| Crystal | Space group | System | Method | Remark | Result |
|---|---|---|---|---|---|
| titanium tin sulfide TiSnS4 | Imma, orthorhombic | (1 1 0)-oriented surface, 10.0 Å thick layer | LDA | - | electron affinity (EA) 5.5 eV |
| BiSTe(0 0 1) slab | C2/m, monoclinic | 22.5 Å thick layer | vdW-DF3-opt2 | doubtful: it includes the strain energy of another functional's geometry | γ_surf 0.4 J m-2 |
| vanadium tungsten silicide V2WSi2 | P4/mbm, tetragonal | - | PBEsol | - | V/N 13 Å³/atom |
| Li-Ca-Sc compound Li3Ca2Sc3 | Amm2, orthorhombic | - | r2SCAN | - | vt (polycrystal) 2.482 km s⁻¹; θD from the mean sound velocity 277.5 K |